According to rev-vdW-DF2//r2SCAN+rVV10, the reaction Ru(tmm)(CO)3 → Ru(tmm)(CO)2* + CO (Ru(tmm)(CO)3 = tricarbonyl(trimethylenemethane)ruthenium) at a full inhibitor layer of aniline (bound by aniline + OH* → C6H6N* + H2O; 4.2 per nm²), less one molecule per cell, on OH-terminated amorphous HfO2 (6.7 OH nm⁻²) (1.19 nm² cell) (remark: not checked against measurements; from a constrained structure, not a true saddle; one patch of a glass that a learned potential made) has a transition-state level, with the zero of energy at the separated reactants of 2.16 eV, a surface reaction barrier starting from the adsorbed state of 2.47 eV and a transition-state energy difference between the inhibited and uninhibited surfaces (inhibited − uninhibited, each at its best site) of 1.27 eV.
According to optB88-vdW//r2SCAN+rVV10, the reaction [C4H10O3Si]H* + MoO2Cl2 → [C4H10O3Si]MoO2Cl* + HCl at a full inhibitor layer of butyltrihydroxysilane (bound by Si(nBu)(OH)3 + OH* → SiC4H11O3* + H2O; 3.6 per nm²), less one molecule per cell, on amorphous Al2O3 with 7.2 OH per nm² (1.11 nm² cell) (remark: not checked against measurements; an unconfirmed saddle; one patch of a glass that a learned potential made; the reference layer relaxed to a lower form; the slab has a lower form) has a transition-state level, with the zero of energy at the separated reactants of 0.03 eV and a surface reaction barrier starting from the adsorbed state of 1.12 eV.
At the optB88-vdW//r2SCAN+rVV10 level, the reaction O-H* + RuO4 → O-RuO3(OH)* at a full inhibitor layer of methanesulfonic acid (bound by MeSO3H + OH* → CH3SO3* + H2O; 3.4 per nm²) on OH-terminated amorphous SiO2 (4.1 OH nm⁻²) (1.45 nm² cell) (remark: not checked against measurements; one patch of a glass that a learned potential made; the slab has a lower form) shows a transition-state level, with the zero of energy at the separated reactants of 1.36 eV, a surface reaction barrier starting from the adsorbed state of 1.95 eV, a transition-state energy difference between the inhibited and uninhibited surfaces (inhibited − uninhibited, each at its best site) of 0.83 eV and an E(adsorbed products) − E(separated reactants) of 1.29 eV.
According to HSE06-D3(BJ)//r2SCAN+rVV10, the reaction N-H* + MoO2Cl2 → N-MoO2Cl* + HCl at a full inhibitor layer of 1,2,4-triazole (bound by triazole + NH2* → C2H2N3* + NH3; 3.4 per nm²), less one molecule per cell, on a-Si3N4 with an areal density of 4.3 per nm² for NH2 and 4.3 per nm² for NH (1.16 nm² cell) (remark: not checked against measurements; its edge-sharing tetrahedra may be unusually reactive; one patch of a glass that a learned potential made; the slab has a lower form) has a transition-state level, with the zero of energy at the separated reactants of 0.05 eV, a surface reaction barrier starting from the adsorbed state of 1.49 eV, an E(adsorbed products) − E(separated reactants) of -0.14 eV and an overall reaction energy, separated reactants to separated products of 0.14 eV.
According to rev-vdW-DF2//r2SCAN+rVV10, the reaction [C2H3O2]* + Mo(PhEt)2 → [C2H3O2]Mo(PhEt)* + PhEt (Mo(PhEt)2 = bis(ethylbenzene)molybdenum) at a full inhibitor layer of acetic acid (bound by AcOH → C2H3O2* + ½ H2; 5.6 per nm²), less one molecule per cell, on bare TiN(100) (1.78 nm² cell) (remark: not checked against measurements; from a constrained structure, not a true saddle) has a transition-state level, with the zero of energy at the separated reactants of 2.61 eV and a surface reaction barrier starting from the adsorbed state of 3.45 eV.
According to optB88-vdW//r2SCAN+rVV10, the reaction Ru(EtCp)2 → C14H17Ru* + H* (by C-H scission; Ru(EtCp)2 = bis(ethylcyclopentadienyl)ruthenium) at a full inhibitor layer of 1-hexyne (bound by BuCCH → C6H9* + ½ H2; 6.1 per nm²), less one molecule per cell, on bare Cu(111) (1.48 nm² cell) (remark: not checked against measurements; the inhibitors move aside, over an unknown barrier) has a transition-state level, with the zero of energy at the separated reactants of 1.78 eV, a surface reaction barrier starting from the adsorbed state of 2.78 eV, a transition-state energy difference between the inhibited and uninhibited surfaces (inhibited − uninhibited, each at its best site) of 1.61 eV and an E(adsorbed products) − E(separated reactants) of 1.09 eV.
At the rev-vdW-DF2//r2SCAN+rVV10 level, the reaction Si(nBu)(OH)3 → Si(nBu)(OH)2* + OH* (Si(nBu)(OH)3 = butyltrihydroxysilane) on bare W(110) (1.13 nm² cell) (remark: r2SCAN+rVV10 missed its lab check on barriers) shows a transition-state level, with the zero of energy at the separated reactants of -1.66 eV.
At the rev-vdW-DF2//r2SCAN+rVV10 level, the reaction [C2H2N3]H* + HfCp(NMe2)3 → [C2H2N3]Hf(C5H5)(NMe2)2* + HNMe2 (HfCp(NMe2)3 = (cyclopentadienyl)tris(dimethylamido)hafnium) at a full inhibitor layer of 1,2,4-triazole (bound by triazole → C2H3N3*; 3.8 per nm²) on clean Ru(0001) (1.57 nm² cell) (remark: not checked against measurements) shows a transition-state level, with the zero of energy at the separated reactants of 0.96 eV, a surface reaction barrier starting from the adsorbed state of 1.72 eV, an E(adsorbed products) − E(separated reactants) of 0.25 eV and an overall reaction energy, separated reactants to separated products of 0.64 eV.